First-principles data

Calculations on a (0001)-oriented surface of LaInTeO₆ (P312) (outermost layer half a layer of La, subsurface 3 O, from the bulk band edges) with r2SCAN yield an ionization energy of 5.37 eV.

With r²SCAN with HSE06 band edges, we obtain for an Oᵢ center in CaZn(CO₃)₂ (R-3) (in the growth that favours it most) a formation energy with Fermi level in mid gap of 2.48 eV.

Calculations on the (Mg_Zr–V_O) defect complex in monoclinic zirconium oxide (P2₁/c) with r2SCAN yield a lowest energy found relative to the nearest pair (charge 0, 4.91 Å apart) of 0.88 eV and a lowest energy found relative to the nearest pair (charge 0, 5.02 Å apart) of 0.96 eV.

With r2SCAN, we obtain for a (110)-oriented surface of L12 MnNi₃ (Pm-3m) (outermost layer half a layer of Ni, subsurface MnNi) a tensile surface stress averaged over directions of 1.4 N/m.